Simulation summary

| compound | space group | case | method | remark | E_surf [J m⁻²] |
|---|---|---|---|---|---|
| wurtsalt ZrZnN2 | P3m1, no. 156 | (10-13) slab | DFT-r2SCAN | may be polar | 1.64 |